DFT results

We ran PBEsol on rescaled r2SCAN geometries on an interstitial S atom (S_{i}) in TiAlN2 (I41/amd) (S takes a site of N and pushes that atom out, under 1 bar of S2, if no compound forms) (remark: not checked against measurements; the small cell strains the interstitial, raising its energy) and found that its log10 of the solubility in S atoms per host atom (100 °C) is -75.4, its log10 of the solubility in S atoms per host atom (400 °C) is -44.1 and its log10 of the solubility in S atoms per host atom (800 °C) is -29.5.
We ran PBEsol on rescaled r2SCAN geometries on interstitial S in TaC (Fm-3m) (S takes a site of C and pushes that atom out, under 1 bar each of H2S and H2, if no compound forms) (remark: not checked against measurements; the small cell strains the interstitial, raising its energy) and found that its log10 of the solubility in S atoms per host atom (100 °C) is -99.0, its log10 of the solubility in S atoms per host atom (400 °C) is -55.8 and its log10 of the solubility in S atoms per host atom (800 °C) is -35.7.